First-principles data

Compound & Space group & Case & Theory & Remark & Result \\
\hline
clean anatase TiO$_2$(101) surface & - & ordered monolayer of the phosphonic acid C18H39O3P (R-PO(OH)2 → RPO3H* + H*, R = octadecyl, H* on a surface anion) & optB88-vdW on rev-vdW-DF2 geometries & this kind of calculation missed its lab check; at one density or more, protons moved, so the layer isn't quite the equation's product & grafting density giving the lowest per-molecule energy (of 2.58, 3.45 and 5.17) 2.58 molecules/nm² \\
NiAl (nickel monoaluminide) & #221 & tin diffusion via vacancies, on the Al sublattice, in a pair with one Al vacancy & optB86b-vdW on r²SCAN geometries & the same calculation in r2SCAN missed its lab check; an upper bound & activation energy of diffusion at a fixed vacancy concentration 1.53 eV \\
monoclinic zirconia & #14 & substitutional lithium on the zirconium site, N↑ − N↓ equivalent to 1 μB at q = 0 and 0 μB at q = -1 & HSE06 & the host also self-traps holes; such energies were too low in their lab check & photon energy of vertical emission on hole capture at charge -1, if radiative 0.18 eV; vertical optical transition energy for hole ionization at q = 0 3.20 eV \\
amorphous InGaZnO$_4$ with a low mass density of 4.75 g cm⁻³ & - & O atom (bonded to 1 In, 1 Ga and 1 Zn; 2.69 Å from the defect) at interstitial H (charge +1; as a hydroxyl; nearest metals In at 2.5 Å, In at 2.6 Å, In at 2.7 Å, Zn at 2.9 Å and Ga at 3.2 Å) & r2SCAN & such values missed their lab check; a learned potential made the glass & nuclear quadrupole coupling constant C_Q of ¹⁷O 5.52 MHz; EFG tensor asymmetry 0.14 \\
SiO$_2$ (amorphous, 4.1 surface OH per nm²) & - & C atom (in a molecule with no bond to the surface; bonded to 3 H and O) of intact adsorbed MeOH, coverage = 0.69/nm2 & HSE06 ΔSCF on r²SCAN+rVV10 geometries & its lab check passed, but had no case like this; one small patch, and a learned potential made the glass; the surface is metastable, as it has a lower form & binding energy E$_b$ of the carbon 1s level with respect to the vacuum level of the surface without adsorbates (calibrated to one measured line) 292.22 eV \\
amorphous Si$_3$N$_4$ film surface with NH$_2$ and NH site densities of 4.3 and 4.3 nm⁻², respectively & - & reaction [C6H5S]* + MoCl5 → Cl* + [C6H5S]MoCl4 at a full inhibitor layer of benzenethiol (bound by PhSH + NH2* → C6H5S* + NH3; 3.4 per nm²), less one molecule per cell,, 1.16 nm² surface unit cell & r²SCAN+rVV10 & not checked against measurements; its edge-sharing tetrahedra may be unusually reactive; one patch of a glass that a learned potential made; the slab has a lower form & ΔE$_{rxn}$ (separated reactants → separated products) -0.12 eV \\
Mg-doped polar orthorhombic ZrO$_2$ (Pca2₁) with Mg on 3.12% of cation sites and charge-compensating vacancies on 1.56% of O sites & - & (111)-oriented film at -2% epitaxial strain, biaxial, one Zr$_{31}$MgO$_{63}$ special quasirandom structure, uniform switching through the t-phase & r²SCAN+rVV10 & - & anion switching displacement relative to the cations (mean) 0.557 Å; mean effective charge of an anion over its switching displacement -1.98 e \\
amorphous mixed oxide of indium, gallium and zinc in the atomic proportions 1:3:2 & - & O atom (of a hydroxyl; neighbours Ga at 1.89 Å (which has 5 O), Ga at 1.94 Å (5 O); H at 0.987 Å; 0.99 Å from the defect) at an O vacancy holding two H (charge +2; as one H on metal and a hydroxyl; the missing O was bonded to 1 Ga and 3 Zn; nearest metals Ga at 1.7 Å, Zn at 2.1 Å, Zn at 2.2 Å, Zn at 2.7 Å and Ga at 3.0 Å) & LAK on r²SCAN geometries & such values missed their lab check; a learned potential made the glass; includes a lasting rearrangement of the glass & nuclear quadrupole coupling constant C_Q of ¹⁷O 7.60 MHz; EFG tensor asymmetry 0.54 \\
gaseous BEt2Cl & - & name: chlorodiethylborane & ωB97M-V//ωB97X-D3(BJ) & - & proportion of C 2p character in the vertically ionised molecular orbital 43 %; proportion of Cl 3p character in the vertically ionised molecular orbital 37 %; proportion of H 1s character in the vertically ionised molecular orbital 9 %; proportion of B 2p character in the vertically ionised molecular orbital 7 %; √⟨r²⟩ of the orbital emptied upon vertical ionization 2.0 Å \\
Rh(CH$_2$CHCH)(CO)$_2$* → Rh(CO)$_2$* + CH$_2$CHCH* reaction on silicon-terminated MnP-type RhSi(011) (axes b < a < c) & - & - & r²SCAN+rVV10//rev-vdW-DF2 & the same calculation in rev-vdW-DF2 missed its lab check & E$_{TS}$ − E$_{IS}$, with the adsorbed reactant as initial state 0.02 eV \\
reaction Ru(dmbd)* + O* → Ru* + CH3C(CH2)C(CH3)CH2O* on Ru(10-15) & - & dmbd: 2,3-dimethylbutadiene & RPBE//rev-vdW-DF2 & this method puts whole depositions too far uphill & reaction energy at infinite separation of the adsorbed species 0.91 eV \\
the aqueous conversion of [Sn(C3H4N2)(H2O)3]²⁺ (distorted seesaw, singlet, ligand bound by 1 ring N, protonated at ring N) to [Sn(C3H4N2)(H2O)4]²⁺ (square pyramidal, singlet, ligand bound by 1 ring N, protonated at ring N) & - & balanced by liquid water; ligand, in any protonation state: imidazole & r²SCAN-D4/SMD//B3LYP-D4 with no outer waters & not checked against measurements & Gibbs energy change under standard-state conditions at 25 °C 9.4 kJ/mol \\
coherent, periodic (110) multilayer of perovskite-phase SrTiO$_3$ and BaTiO$_3$ & - & (m, n) = (3, 1) cation planes, stress σ = 0, SG Pm & PBEsol & not checked against measurements; its symmetry isn't settled & min. optical phonon freq. at Γ (40 atoms/cell, no NAC) 28 cm-1; frequency of the hardest optical Γ mode in the 40-atom cell with no LO-TO correction 819 cm-1 \\
H$_2$F$_3$⁻ attack on the germanium model cluster GeH(GeH$_3$)$_2$-H in water with cleavage of the Ge–H bond & - & reactants plus 3 explicit H2O, etchant conc. 1 M, direct non-adduct route & PBE0-D3(BJ)/SMD//B3LYP-D4 & this method missed its lab check; the change with temperature is unreliable; ωB97M-V's barriers for Ge and SiGe are far above those from measured etch rates & log10 of the per-bond transition state theory rate in s⁻¹ at 80 °C in 1 M etchant -8.7 \\
h-BN & P63/mmc & Ga on B's site & r²SCAN+rVV10 & - & no. of unpaired e⁻ (charge +1) 1; no. of unpaired e⁻ (charge 0) 0.0; no. of unpaired e⁻ (charge -2) 0.0 \\
the gas-phase dissociative ionization e⁻ + Al(NEt2) → Al⁺ + NEt2 + 2 e⁻ & - & - & r²SCAN-D4//ωB97X-D3(BJ) & not checked against measurements & thermochemical reaction threshold ΔE(0 K) 9.64 eV \\
gas-phase ion-pair formation e⁻ + Ir(iPr-amd)(CO)2 → Ir(CO)2⁻ + iPr-amd⁺ (rearranged) + e⁻ & - & iPr-amd: N,N'-diisopropylacetamidinato & PBE0-D3(BJ)//ωB97X-D3(BJ) & not checked against measurements & thermochemical reaction threshold ΔE(0 K) 8.04 eV \\
splitting of surface-bound N$_2$H$_4$ into surface-bound NH$_2$NH and H on the molybdenum (110) surface already carrying 2.3 cyclopentadienyl ligands per square nanometer & - & 1.75 nm² surface supercell & RPBE//rev-vdW-DF2 & the barrier may be too high, as the path starts above the reactants' lowest state; any barrier to entering the layer is left out & apparent activation barrier, referenced to the gas-phase reactant 0.58 eV \\
the bcc Mo(110) / about 10 Å of melt-quenched Ti2ON / bcc Mo(110) junction & - & the lowest in energy of 3 small samples, listed from the bottom up, close-packed rows parallel & PBEsol & the same calculation in r2SCAN missed its lab check; a learned potential made the glass & rigid W$_{sep}$ at the weakest rigid cut 4.58 J m-2; work of separation after relaxation at the weakest rigid cleavage plane 3.95 J m-2; unrelaxed separation work between the underlying Mo and the Ti$_2$ON 4.80 J m-2; rigid work of adhesion of the Ti$_2$ON/top Mo interface 4.58 J m-2 \\
gas-phase reaction AlMe3(PH3) → AlMe3 + PH3 & - & - & a collision-limit estimate on ωB97M-V//PBE0-D3(BJ) & not checked against measurements; at the collision or kT/h limit & log10 of the upper-bound first-order rate constant (s⁻¹) in the high-pressure limit at 200 °C 13.0; log10 of the upper-bound first-order rate constant (s⁻¹) in the high-pressure limit at 300 °C 13.1 \\
CH$_4$ adsorbed on Rh(111) with a precoverage of 4.0 CH nm⁻² & - & 1.01 nm² surface supercell & rev-vdW-DF2 & this method missed its lab check on clean surfaces & E$_{ads}$ (negative if bound) -0.17 eV; ΔE$_{ads}$ relative to the clean surface (positive = weaker adsorption) -0.03 eV \\
gaseous CH2CN & - & name: cyanomethyl radical & ωB97X-D3(BJ) & - & net Hirshfeld charge on the CH$_2$ fragment 0.15 e; Hirshfeld partial charge on the carbon bearing no hydrogen 0.06 e; Hirshfeld atomic charge of N -0.21 e; integrated spin density on the CH$_2$ fragment (Hirshfeld partitioning) 0.69; Hirshfeld-integrated spin density on the C atom without attached H -0.01; Hirshfeld ρ$_s$(N) 0.32 \\
amorphous In-Ga oxide (In:Ga = 3:1) & - & In atom (bonded to 6 O at 2.09 to 2.39 Å) (the lower in coupling of 2 such), defect-free, quenched sample 2 & r2SCAN & such values missed their lab check, which had only other elements; a learned potential made the glass & ¹¹⁵In NQCC (C_Q) -222 MHz; EFG tensor asymmetry 0.32 \\
gaseous RuF(NH2)⁺ & - & quartet, cation of: amidofluororuthenium & PBE0-D3(BJ)//ωB97X-D3(BJ) & the doublet is spin-contaminated, so the true gap may differ much & change in electronic energy from quartet to doublet 0.33 eV \\